r2SCAN gives an O atom (bonded to 2 In and 2 Zn; 3.92 Å from the defect) at interstitial H (charge -1; as a hydroxyl; nearest metals Zn at 2.5 Å, In at 2.9 Å, Ga at 3.3 Å, Ga at 3.4 Å and Zn at 3.6 Å) in low-density amorphous InGaZnO4 (4.75 g/cm³) (remark: such values missed their lab check; a learned potential made the glass; it may ionize in a larger cell; metals trap two of the electrons, and in HSE06 such forms are almost never as stable as charge +1) a nuclear quadrupole coupling constant C_Q of ¹⁷O of -2.63 MHz and a η (EFG) of 0.81.